Calculated properties

Calculations on Ni₂Ge [Pnma] with DFT-PBEsol yield an average volume per atom of 11.5 Å^3/atom.